cubic In2O3, oxygen divacancy (V_{O}–V_{O}), spin-polarized, total moment 1 μB at charge state +3 and 0 μB at charge state +2, not the lowest-energy structure but a metastable one at charge state +3
functional: DFT-HSE06
remark: one charge is never the lowest (negative U); the pair isn't bound at some charges; the host also self-traps holes; such barriers missed their lab check, and real ones can be far lower
classical hole-capture energy barrier from the crossing of the configuration-coordinate curves, initial charge +2: 0.10 eV
Marcus hole-capture barrier, q = +2: 0.13 eV